{"formula": "amorphous In-Ga-Zn oxide (In:Ga:Zn = 2:1:1)", "case": "In atom (bonded to 6 O; 3.39 Å from the defect) at interstitial H (charge -1; as a hydroxyl; nearest metals In at 2.7 Å, In at 2.8 Å, In at 2.9 Å, Ga at 2.9 Å and Ga at 2.9 Å)", "xc": "DFT-r2SCAN", "remark": "such values missed their lab check, which had only other elements; a learned potential made the glass; metals trap two of the electrons, and in HSE06 such forms are almost never as stable as charge +1; includes a lasting rearrangement of the glass; the sign means little, as η is near 1", "¹¹⁵In quadrupole coupling C_Q (eQV_zz/h) [MHz]": -154, "EFG asymmetry parameter η": 0.99}
{"formula": "amorphous 1:3:2 indium-gallium-zinc oxide", "case": "In atom (bonded to 5 O; 3.80 Å from the defect) at interstitial H (charge -1; as H on metal; nearest metals Ga at 1.6 Å, Zn at 2.0 Å, Ga at 2.6 Å, Ga at 2.9 Å and Ga at 3.0 Å)", "xc": "HSE06 on r2SCAN geometries", "remark": "such values missed their lab check, which had only other elements; a learned potential made the glass; usually not the lowest form at this charge", "¹¹⁵In quadrupole coupling C_Q (eQV_zz/h) [MHz]": 408}
{"formula": "indium zinc oxide (amorphous, 1 In per 1 Zn)", "case": "In atom (bonded to 6 O at 2.12 to 2.57 Å), non-defective cell, melt-quench realization 3", "xc": "DFT-r2SCAN", "remark": "such values missed their lab check, which had only other elements; a learned potential made the glass", "¹¹⁵In quadrupole coupling C_Q (eQV_zz/h) [MHz]": -218, "EFG asymmetry parameter η": 0.84}
{"formula": "amorphous 3:2:1 indium-gallium-zinc oxide", "case": "In atom (with a share of the trapped electrons; neighbours O at 2.13, 2.23, 2.26 and 2.34 Å; nearest metal In at 2.85 Å; 2.78 Å from the defect) at interstitial H (charge -1; as a hydroxyl; nearest metals Zn at 2.6 Å, Ga at 2.6 Å, In at 2.8 Å, Ga at 2.9 Å and Zn at 3.3 Å)", "xc": "DFT-r2SCAN", "remark": "such values missed their lab check, which had only other elements; a learned potential made the glass; metals trap two of the electrons, and in HSE06 such forms are almost never as stable as charge +1; includes a lasting rearrangement of the glass", "¹¹⁵In quadrupole coupling C_Q (eQV_zz/h) [MHz]": -266, "EFG asymmetry parameter η": 0.08}
{"formula": "amorphous InGaZnO₄ (a-InGaZnO₄)", "case": "In atom (bonded to 6 O; 3.23 Å from the defect) at an O vacancy holding one H (charge -1; as H on metal; the missing O was bonded to 2 Ga and 1 Zn; nearest metals In at 2.0 Å, In at 2.1 Å, In at 2.4 Å, Ga at 2.8 Å and Ga at 3.5 Å)", "xc": "DFT-r2SCAN", "remark": "such values missed their lab check, which had only other elements; a learned potential made the glass; it may ionize in a larger cell; metals trap two of the electrons, and in HSE06 such forms are almost never as stable as charge +1", "¹¹⁵In quadrupole coupling C_Q (eQV_zz/h) [MHz]": 169, "EFG asymmetry parameter η": 0.72}
{"formula": "amorphous 10:1:1 indium-gallium-zinc oxide", "case": "In atom (bonded to 5 O at 2.07 to 2.29 Å), non-defective cell, melt-quench realization 3", "xc": "HSE06 on r2SCAN geometries", "remark": "such values missed their lab check, which had only other elements; a learned potential made the glass", "¹¹⁵In quadrupole coupling C_Q (eQV_zz/h) [MHz]": 132}
{"formula": "amorphous 4:1:1 indium-gallium-zinc oxide", "case": "In atom (bonded to 5 O; 2.48 Å from the defect) at an O vacancy (charge +2; the missing O was bonded to 3 In and 1 Zn; nearest metals In at 2.4 Å, In at 2.4 Å, In at 2.5 Å, Zn at 2.5 Å and Zn at 3.2 Å)", "xc": "HSE06 on r2SCAN geometries", "remark": "such values missed their lab check, which had only other elements; a learned potential made the glass", "¹¹⁵In quadrupole coupling C_Q (eQV_zz/h) [MHz]": 476}
{"formula": "amorphous In-Ga-Zn oxide (In:Ga:Zn = 4:2:3)", "case": "In atom (neighbours O at 2.07, 2.08, 2.10 and 2.13 Å; nearest metal Ga at 3.12 Å; 2.49 Å from the defect) at interstitial H (charge +1; as a hydroxyl; nearest metals Zn at 2.4 Å, In at 2.5 Å, Zn at 2.5 Å, In at 2.6 Å and In at 2.6 Å)", "xc": "LAK on r2SCAN geometries", "remark": "such values missed their lab check, which had only other elements; a learned potential made the glass", "¹¹⁵In quadrupole coupling C_Q (eQV_zz/h) [MHz]": 181, "EFG asymmetry parameter η": 0.57}
{"formula": "amorphous 1:2:1 indium-gallium-zinc oxide", "case": "In atom (bonded to 5 O at 2.06 to 2.23 Å), non-defective cell, melt-quench realization 1", "xc": "LAK on r2SCAN geometries", "remark": "such values missed their lab check, which had only other elements; a learned potential made the glass", "¹¹⁵In quadrupole coupling C_Q (eQV_zz/h) [MHz]": -206}
{"formula": "amorphous 1:1:4 indium-gallium-zinc oxide", "case": "In atom (bonded to 5 O; 3.57 Å from the defect) at interstitial H (charge -1; as H on metal; nearest metals Ga at 1.5 Å, Ga at 2.3 Å, Zn at 2.5 Å, Zn at 3.0 Å and Ga at 3.1 Å)", "xc": "HSE06 on r2SCAN geometries", "remark": "such values missed their lab check, which had only other elements; a learned potential made the glass; usually not the lowest form at this charge", "¹¹⁵In quadrupole coupling C_Q (eQV_zz/h) [MHz]": -243}
{"formula": "amorphous In-Zn oxide (In:Zn = 5:1)", "case": "In atom (bonded to 5 O and 1 H; to 6 O without the defect; 2.03 Å from the defect) at an O vacancy holding one H (charge +1; as H on metal; the missing O was bonded to 4 In; nearest metals In at 2.0 Å, In at 2.2 Å, In at 2.8 Å, In at 3.0 Å and In at 3.6 Å)", "xc": "HSE06 on r2SCAN geometries", "remark": "such values missed their lab check, which had only other elements; a learned potential made the glass", "¹¹⁵In quadrupole coupling C_Q (eQV_zz/h) [MHz]": 68}
{"formula": "amorphous In-Ga-Zn oxide (In:Ga:Zn = 5:1:6)", "case": "In atom (neighbours O at 2.10, 2.15, 2.19, 2.30, 2.36 and 2.38 Å; nearest metal Zn at 3.07 Å; 2.57 Å from the defect) at interstitial H (charge +1; as a hydroxyl; nearest metals Zn at 2.5 Å, In at 2.6 Å, In at 2.7 Å, In at 3.1 Å and Ga at 3.2 Å)", "xc": "HSE06 on r2SCAN geometries", "remark": "such values missed their lab check, which had only other elements; a learned potential made the glass", "¹¹⁵In quadrupole coupling C_Q (eQV_zz/h) [MHz]": 189, "EFG asymmetry parameter η": 0.70}
{"formula": "indium gallium oxide (amorphous, 1 In per 1 Ga)", "case": "In atom (with a share of the trapped electrons; neighbours O at 2.10, 2.20, 2.23 and 2.45 Å; nearest metal In at 2.93 Å; 1.74 Å from the defect) at an O vacancy holding one H (charge -1; as H on metal; the missing O was bonded to 3 In; nearest metals In at 1.7 Å, In at 1.9 Å, In at 2.4 Å, Ga at 3.4 Å and In at 3.4 Å)", "xc": "LAK on r2SCAN geometries", "remark": "such values missed their lab check, which had only other elements; a learned potential made the glass; metals trap two of the electrons, and in HSE06 such forms are almost never as stable as charge +1", "¹¹⁵In quadrupole coupling C_Q (eQV_zz/h) [MHz]": 303, "EFG asymmetry parameter η": 0.04}
{"formula": "indium zinc oxide (amorphous, 1 In per 5 Zn)", "case": "In atom (bonded to 5 O at 2.10 to 2.23 Å), non-defective cell, melt-quench realization 2", "xc": "r2SCAN with semicore states", "remark": "such values missed their lab check, which had only other elements; a learned potential made the glass", "¹¹⁵In quadrupole coupling C_Q (eQV_zz/h) [MHz]": 198}
{"formula": "amorphous In₂O₃ (a-In₂O₃)", "case": "In atom (bonded to 5 O at 2.02 to 2.27 Å), non-defective cell, melt-quench realization 2", "xc": "r2SCAN with semicore states", "remark": "such values missed their lab check, which had only other elements; a learned potential made the glass", "¹¹⁵In quadrupole coupling C_Q (eQV_zz/h) [MHz]": 157}
{"formula": "amorphous 3:1:1 indium-gallium-zinc oxide", "case": "In atom (bonded to 5 O and 1 H; to 6 O without the defect; 1.85 Å from the defect) at an O vacancy holding one H (charge -1; as H on metal; the missing O was bonded to 2 In and 2 Zn; nearest metals Ga at 1.6 Å, In at 1.6 Å, Zn at 2.1 Å, Ga at 3.2 Å and Zn at 3.4 Å)", "xc": "DFT-r2SCAN", "remark": "such values missed their lab check, which had only other elements; a learned potential made the glass; it may ionize in a larger cell; metals trap two of the electrons, and in HSE06 such forms are almost never as stable as charge +1", "¹¹⁵In quadrupole coupling C_Q (eQV_zz/h) [MHz]": -135, "EFG asymmetry parameter η": 0.73}
{"formula": "amorphous In-Ga oxide (In:Ga = 3:1)", "case": "In atom (bonded to 6 O at 2.08 to 2.51 Å), defect-free, quenched sample 4", "xc": "LAK on r2SCAN geometries", "remark": "such values missed their lab check, which had only other elements; a learned potential made the glass", "¹¹⁵In quadrupole coupling C_Q (eQV_zz/h) [MHz]": -148}
{"formula": "amorphous In-Ga oxide (In:Ga = 1:2)", "case": "In atom (bonded to 6 O; 3.72 Å from the defect) at interstitial H (charge -1; as a hydroxyl; nearest metals In at 2.6 Å, In at 2.8 Å, Ga at 2.9 Å, Ga at 3.0 Å and Ga at 3.4 Å)", "xc": "HSE06 on r2SCAN geometries", "remark": "such values missed their lab check, which had only other elements; a learned potential made the glass; metals trap two of the electrons, and in HSE06 such forms are almost never as stable as charge +1", "¹¹⁵In quadrupole coupling C_Q (eQV_zz/h) [MHz]": 288}
{"formula": "indium gallium oxide (amorphous, 2 In per 1 Ga)", "case": "In atom (bonded to 6 O; 2.84 Å from the defect) at interstitial H (charge -1; as H on metal; nearest metals In at 1.9 Å, In at 1.9 Å, In at 2.8 Å, In at 3.0 Å and In at 3.3 Å)", "xc": "LAK on r2SCAN geometries", "remark": "such values missed their lab check, which had only other elements; a learned potential made the glass; usually not the lowest form at this charge; includes a lasting rearrangement of the glass", "¹¹⁵In quadrupole coupling C_Q (eQV_zz/h) [MHz]": -273}
{"formula": "amorphous 3:1:2 indium-gallium-zinc oxide", "case": "In atom (bonded to 6 O at 2.17 to 2.28 Å), non-defective cell, melt-quench realization 7", "xc": "LAK on r2SCAN geometries", "remark": "such values missed their lab check, which had only other elements; a learned potential made the glass", "¹¹⁵In quadrupole coupling C_Q (eQV_zz/h) [MHz]": -69}
{"formula": "amorphous In-Ga-Zn oxide (In:Ga:Zn = 2:1:3)", "case": "In atom (bonded to 5 O; 3.58 Å from the defect) at an O vacancy holding one H (charge +1; as H on metal; the missing O was bonded to 1 In, 2 Ga and 1 Zn; nearest metals Ga at 1.8 Å, Zn at 2.0 Å, Ga at 2.3 Å, In at 2.6 Å and In at 3.3 Å)", "xc": "DFT-r2SCAN", "remark": "such values missed their lab check, which had only other elements; a learned potential made the glass", "¹¹⁵In quadrupole coupling C_Q (eQV_zz/h) [MHz]": 176, "EFG asymmetry parameter η": 0.47}
{"formula": "amorphous 1:1:2 indium-gallium-zinc oxide", "case": "In atom (bonded to 5 O at 2.07 to 2.38 Å), non-defective cell, melt-quench realization 3", "xc": "LAK on r2SCAN geometries", "remark": "such values missed their lab check, which had only other elements; a learned potential made the glass", "¹¹⁵In quadrupole coupling C_Q (eQV_zz/h) [MHz]": 188}
{"formula": "amorphous In-Ga-Zn oxide (In:Ga:Zn = 1:4:1)", "case": "In atom (bonded to 6 O at 2.14 to 2.27 Å), defect-free, quenched sample 1", "xc": "r2SCAN with semicore states", "remark": "such values missed their lab check, which had only other elements; a learned potential made the glass", "¹¹⁵In quadrupole coupling C_Q (eQV_zz/h) [MHz]": 102}
{"formula": "amorphous 2:1:2 indium-gallium-zinc oxide", "case": "In atom (bonded to 6 O; 3.55 Å from the defect) at an O vacancy (charge 0; the missing O was bonded to 2 In and 2 Zn; nearest metals Zn at 1.8 Å, In at 1.9 Å, Zn at 2.2 Å, In at 2.5 Å and In at 2.9 Å)", "xc": "HSE06 on r2SCAN geometries", "remark": "such values missed their lab check, which had only other elements; a learned potential made the glass; it may ionize in a larger cell", "¹¹⁵In quadrupole coupling C_Q (eQV_zz/h) [MHz]": 146}